First-principles data

amorphous InGaZnO4 of low density (4.75 g/cm³), O atom (bonded to 2 In and 2 Zn; 3.27 Å from the defect) at an O vacancy holding one H (charge +1; as H on metal; the missing O was bonded to 3 In; nearest metals In at 2.0 Å, In at 2.2 Å, In at 2.3 Å, Ga at 3.2 Å and Zn at 3.6 Å) by LAK on r²SCAN geometries (remark: such values missed their lab check; a learned potential made the glass) → nuclear quadrupole coupling constant C_Q of ¹⁷O -2.90 MHz